C2Sc3Ta (R-3m) / DFT-r2SCAN / crystallographic density D_x 5.77 g/cm3 / energy relative to competing phases 54 meV/atom / cohesion energy 6.44 eV/atom / DOS at the Fermi level 0.66 per eV per atom
AlBiO16Sn6 (C2/m) / DFT-r2SCAN / formation energy -1.85 eV/atom
CuIr (R-3m) / DFT-r2SCAN (remark: the magnetic order is undecided) / largest atom-resolved magnetic moment 0.25 μ_B / magnetic polarization J 0.13 T / abs(P(E_F)) 9 % / lowest energy among non-FM spin configurations, referenced to FM 1 meV per magnetic atom
AuBaSi (P63/mmc) / DFT-r2SCAN / compression modulus 61 GPa
ordered ZnSe0.5S0.5 (Pna21) / DFT-r2SCAN / crystallographic density D_x 4.75 g/cm3 / energy relative to competing phases 8 meV/atom / cohesion energy 3.01 eV/atom
BaSc2O (Pm) / DFT-r2SCAN / mean atomic volume 28.2 A^3/atom
AcRhSi3 (131) (Cmmm) / DFT-r2SCAN / surface energy per unit area 0.96 J/m^2
O2Sc2Sn (I4/mmm) / DFT-r2SCAN / crystallographic density D_x 4.68 g/cm3 / energy relative to competing phases 82 meV/atom / cohesion energy 6.08 eV/atom / DOS at the Fermi level 0.17 per eV per atom